trigonal Ba₂Cu₆In in No. 164, on the lattice of Ba2Ag6In by r2SCAN+D4+SOC → density of states within about 0.2 eV of the Fermi energy 0.528 states/eV per atom
trigonal NbSn₄S₈Se₂ in No. 156 by r2SCAN+rVV10 → cell volume per atom 22.9 Å3/atom
rhombohedral Ba₂SBr₂ in No. 166, on the lattice of Pb2SBr2 by BEEF-vdW → elastic stiffness c33 42.10 GPa, elastic stiffness c44 12.27 GPa, Poisson's ratio (Hill) 0.355
ScTiRu in Pmmm by PET-OMat-S (machine-learned potential) (remark: without LO-TO splitting) → highest Γ-point phonon frequency 318 cm⁻¹
hexagonal YZnSn in No. 194, +1% biaxial strain in the (0001) plane by LDA → computed band gap 0.00 eV
Sr2Ni6Sn in C2/m, +1% uniaxial strain along [100] by GGA-PBEsol → density of states within about 0.2 eV of the Fermi energy 0.884 states/eV per atom, energy difference ΔE with respect to the unstrained lattice 0.400 meV/atom, uniaxial tensile stress (negative in compression) 0.662 GPa
Mn2Ga2AlIn in Pmm2, Pmm2 order with 100% unlike pairs by r²SCAN (remark: doubtful) → configurational energy (Amm2 ordering taken as zero) 2.569 meV/atom
Zr3Te2Se in R32 by LDA → cell volume per atom 21.4 Å3/atom